Computed values

Calculations on an In atom (neighbours O at 2.10, 2.14, 2.21, 2.27, 2.33 and 2.45 Å; nearest metal In at 3.15 Å) in InGaZnO4 quenched into the amorphous state at 270 K ps⁻¹ (non-defective cell, melt-quench realization 6) with r²SCAN ΔSCF (remark: not checked against measurements; a learned potential made the glass) yield a core-level In 3d binding-energy shift (relative to its element's mean in the defect-free film) of 0.24 eV.